According to r²SCAN+rVV10, a neutral Al vacancy (site 2 of 3) in InGaAl3N5 (Cm) (30-atom cell) has a net spin moment of the cell of 3 μB and a largest spin moment on one atom of 0.580 μB.